First-principles data

An Al substitutional on Sn (next to 1 Ag and 5 Sb) in Sn5AgSb4 (Fmmm, orthorhombic) (1/15 substitution) was studied in GGA-PBEsol, where its electronic density of states near the Fermi level (within about 0.4 eV) equals 0.483 states/eV per atom.
ZnCd2Te3 (C2, monoclinic) was studied in bond-order (force field), where its Hill shear modulus equals 18.88 GPa, its Young's modulus (Voigt–Reuss–Hill average) equals 49.17 GPa, its Poisson's ratio from the Hill-averaged bulk and shear moduli equals 0.302, its polycrystalline longitudinal elastic wave velocity v_l equals 3.366 km/s, its v_t (polycrystal) equals 1.792 km/s and its Debye characteristic temperature from elastic data equals 188.4 K.
Within r²SCAN, As substituting for P in ZrP2O7 (Pnnm) (1 in 8) (remark: doubtful: two programs disagree under PBEsol) is found to have a substitution energy of 4.00 eV.
Within vdW-DF2, La4SbSeS2 (Pmmm) is found to have a theoretical band gap of 0.00 eV.
Cd6SSe5 (P31m, trigonal) was studied in HISS+SOC, where its theoretical largest gap near E_F equals 1.928 eV and its theoretical occupied-unoccupied gap equals 1.928 eV.
Within GGA-PBEsol, a Zn substitutional on In in Al2In2Sc3N7 (R-3m, rhombohedral) (25% Zn doping) is found to have a M_tot per cell of 0.926 Bohr magnetons and a maximum atom-resolved spin moment of 0.300 Bohr magnetons.
Within r²SCAN, a neutral Pt-on-As antisite in LaPtAs (P63/mmc) (36-atom cell, from the pure elements) is found to have a formation energy E_f of 1.31 eV.
A Ru substitutional on Nb in monoclinic lanthanum orthoniobate (1/4 substitution) was studied in GGA-PBEsol, where its M_tot per cell equals 1 Bohr magnetons and its maximum atom-resolved spin moment equals 0.504 Bohr magnetons.
Neutral interstitial C in PdPt9Hf2 (P4/mmm, tetragonal) (calculated in a cell of 24 atoms) was studied in r²SCAN, where its maximum host-atom displacement equals 0.093 Å.
The (010) surface of V4Ni2P3 (Amm2) (15.7 Å film) was studied in HSE, where its electronic density of states near the Fermi level (within about 0.2 eV) equals 0.366 states/eV per atom.
Within DFT-LDA, a slab cut parallel to the (110) plane of InFeTi2 (approximately 8 Å thick, indexed in the ordered unit cell, with Ga on the outermost In sites) is found to have an electronic density of states near the Fermi level (within about 0.2 eV) of 0.990 states/eV per atom.
A (11-20) slab of AuCaSb (P63mc, hexagonal) (film 7.0 angstroms in thickness) was studied in GGA-PBEsol, where its CBM depth below vacuum equals 3.84 eV.
A (110) slab of In4ZnBa (Cmcm, orthorhombic) (film 13.5 angstroms in thickness) was studied in DFT-LDA, where its electronic density of states near the Fermi level (within about 0.2 eV) equals 0.402 states/eV per atom.
Within r²SCAN, a (110) slab of FeMnAs (F-43m, cubic) (film 3.8 angstroms in thickness) is found to have a net spin moment of 2.56 μB per atom.
A (100) slab of Al4Ni2PtIr (I4mm, tetragonal) (film 10.1 angstroms in thickness) was studied in HSE, where its theoretical band gap equals 0.00 eV.
Within DFT-LDA, NbTa2Se6H3 (Cm, monoclinic) is found to have a TaSe2H–NbSe2H mixing energy (R3m endmembers as reference) of -0.503 meV per atom.
A (001) slab of AgMgBa (Pnma, orthorhombic) (film 13.5 angstroms in thickness) was studied in rev-vdW-DF2 (remark: doubtful: it includes the strain energy of another functional's geometry), where its specific surface energy equals 0.62 J m⁻².
Within r²SCAN+SOC, a (0001) slab of Sn2Pd4Mg (R-3m, rhombohedral) (film 21.7 angstroms in thickness) is found to have a specific surface energy of 0.71 J m⁻².
Within r²SCAN, a Hf substitutional on Ta in TaCoBa2O6 (Fm-3m, cubic) (1/4 substitution) is found to have an electronic density of states near the Fermi level (within about 0.4 eV) of 0.219 states/eV per atom, a degree of spin polarisation around E_F of -46.98 %, a M_tot per cell of 16.71 Bohr magnetons and a maximum atom-resolved spin moment of 3.169 Bohr magnetons.
Within SCAN+rVV10, ScRbO2 (I-42d, tetragonal) is found to have an electron band mass of 0.45 m_0.
Ga substituting for In (site 2 of 4) in HgIn4P4S (R3m) (1 in 16) was studied in r²SCAN, where its substitution energy equals -0.13 eV.
A (10-10) slab of Cu2Pt (P-3m1, trigonal) (film 4.6 angstroms in thickness) was studied in r²SCAN, where its work function Φ equals 5.16 eV.
Within r²SCAN, an isolated sheet of ordered NiSe0.5S1.5 (P-3m1, trigonal) (2-layer) is found to have a work function Φ of 5.40 eV.
A (11-20) slab of ZnCd4SeTe4 (R3m, rhombohedral) (film 6.7 angstroms in thickness) was studied in GGA-PBEsol, where its specific surface energy equals 0.29 J m⁻².